Simulation summary

r2SCAN gives CuVMoS4 [No. 14] a density of 4.84 g/cm³, an energy above competing phases of 63 meV/atom and a cohesive energy of 4.60 eV/atom.

r2SCAN gives YNiSi [No. 194] (NM calculation) a density of 5.36 g/cm³, a cohesive energy of 5.30 eV/atom and a states at Fermi level of 0.855 per eV per atom.

r2SCAN gives CdZn2F6 [No. 60] a density of 5.44 g/cm³, an energy above competing phases of 12 meV/atom and a cohesive energy of 3.58 eV/atom.

PBEsol gives NaLaTa2O7 [No. 74] a density of 7.26 g/cm³ and an energy above competing phases of 36 meV/atom.

r2SCAN gives Ac2Si2S7 [P21/c] a density of 4.61 g/cm³, an energy above competing phases of -3 meV/atom and a cohesive energy of 5.01 eV/atom.

r2SCAN+rVV10 predicts that AgMgInSe3 [No. 8] has a density of 4.94 g/cm³, an energy above competing phases of 24 meV/atom and a cohesive energy of 3.41 eV/atom.

r2SCAN predicts that Cd2SiSeF6 [No. 122] has a density of 4.82 g/cm³, an energy above competing phases of 24 meV/atom and a cohesive energy of 4.03 eV/atom.

r2SCAN gives Rb2Pt2CuAg [No. 12] a density of 7.26 g/cm³ and a cohesive energy of 2.87 eV/atom.

r2SCAN gives YPdAl [Pnma] a density of 6.21 g/cm³, an energy above competing phases of -48 meV/atom, a cohesive energy of 4.85 eV/atom and a states at Fermi level of 0.44 per eV per atom.

r2SCAN gives Ni11Ru11Al20Te2 [No. 115] a density of 7.09 g/cm³, a cohesive energy of 5.17 eV/atom and a states at Fermi level of 0.242 per eV per atom.

r2SCAN gives GeSiO4 [No. 5] a density of 3.49 g/cm³, an energy above competing phases of 46 meV/atom and a cohesive energy of 5.69 eV/atom.

r2SCAN+U gives Ir2Mo3O12 [No. 167] a density of 4.84 g/cm³ and an energy above competing phases of 61 meV/atom.

r2SCAN+rVV10 gives LiNiIn2 [No. 225] a density of 7.75 g/cm³, an energy above competing phases of 15 meV/atom, a cohesive energy of 3.23 eV/atom and a states at Fermi level of 0.24 per eV per atom.

r2SCAN predicts that Zn2SiS4 [No. 20] has a density of 3.26 g/cm³ and a cohesive energy of 3.60 eV/atom.

r2SCAN gives K4Ge3Si16B4 [No. 218] a density of 2.93 g/cm³, an energy above competing phases of 19 meV/atom and a cohesive energy of 4.31 eV/atom.

r2SCAN predicts that Ti2TaNbC4 [No. 13] has a density of 8.12 g/cm³, an energy above competing phases of -1 meV/atom, a cohesive energy of 7.65 eV/atom and a states at Fermi level of 0.29 per eV per atom.

r2SCAN+rVV10 gives W2TeSe3 [No. 187] a density of 9.26 g/cm³, an energy above competing phases of 34 meV/atom and a cohesive energy of 5.00 eV/atom.

rev-vdW-DF2 gives GaAlSe3 [No. 12] a density of 4.67 g/cm³ and an energy above competing phases of 48 meV/atom.

r2SCAN predicts that Hf2Sn2N [No. 164] has a density of 10.00 g/cm³, a cohesive energy of 5.56 eV/atom and a states at Fermi level of 0.333 per eV per atom.

r2SCAN gives LiHf2ZrRu2Ir3Al2Si [P3m1] a density of 12.03 g/cm³ and a cohesive energy of 6.44 eV/atom.

r2SCAN predicts that IrPtAlSi3 [R3m] has a density of 8.78 g/cm³, an energy above competing phases of 41 meV/atom, a cohesive energy of 5.72 eV/atom and a states at Fermi level of 0.31 per eV per atom.

r2SCAN gives Ru2HfGe [No. 225] a density of 12.54 g/cm³, an energy above competing phases of -83 meV/atom and a cohesive energy of 6.40 eV/atom.

r2SCAN+rVV10 gives Cs4AuI3 [No. 123] a density of 5.16 g/cm³, an energy above competing phases of 14 meV/atom and a cohesive energy of 2.81 eV/atom.

r2SCAN+rVV10 predicts that Hf8Ge8Sb8H [Pmm2] (no spin) has a density of 10.02 g/cm³, a cohesive energy of 4.94 eV/atom and a states at Fermi level of 0.298 per eV per atom.

r2SCAN gives Ca2ZnAl [No. 26] a density of 2.60 g/cm³, an energy above competing phases of 46 meV/atom, a cohesive energy of 2.55 eV/atom and a states at Fermi level of 0.67 per eV per atom.

r2SCAN predicts that NdTaO4 [I222] has a density of 7.57 g/cm³.

r2SCAN gives Ni6Cd3Sn2 [No. 12] a density of 8.92 g/cm³, an energy above competing phases of 61 meV/atom, a cohesive energy of 3.47 eV/atom and a states at Fermi level of 0.46 per eV per atom.

r2SCAN+U+rVV10 predicts that Cr18Si5O33(CH3)5(BO3) [R3] has a density of 3.26 g/cm³ and an energy above competing phases of 46 meV/atom.

r2SCAN gives TlGa12As13 [No. 146] a density of 5.53 g/cm³, an energy above competing phases of 15 meV/atom and a cohesive energy of 3.23 eV/atom.

r2SCAN gives Re2PtN [No. 187] a density of 19.49 g/cm³, an energy above competing phases of 323 meV/atom, a cohesive energy of 6.25 eV/atom and a states at Fermi level of 0.80 per eV per atom.

r2SCAN gives Ba2IrO6 [No. 225] a density of 6.84 g/cm³, an energy above competing phases of 93 meV/atom, a cohesive energy of 4.88 eV/atom and a states at Fermi level of 0.47 per eV per atom.

r2SCAN predicts that Pd5AlTe2 [No. 139] has a density of 8.44 g/cm³, an energy above competing phases of 32 meV/atom, a cohesive energy of 4.11 eV/atom and a states at Fermi level of 0.41 per eV per atom.